{"compound": "stack of pseudomorphic Ge on Si0.25Ge0.75(001)", "system": "IF2", "method": "HSE06", "remark": "not checked against measurements", "conduction band offset (CBM of Si0.25Ge0.75 less that of Ge) [eV]": -0.05}
{"compound": "strained Al0.25Ga0.75N/GaN(0001) heterojunction with pseudomorphic Al0.25Ga0.75N", "system": "GaN/Al0.25Ga0.75N interface no. 1, GaN (0001) Ga-face", "method": "HISS", "remark": "the alloy is an ordered stand-in; not checked against measurements", "conduction band offset (CBM of Al0.25Ga0.75N less that of GaN) [eV]": 0.30}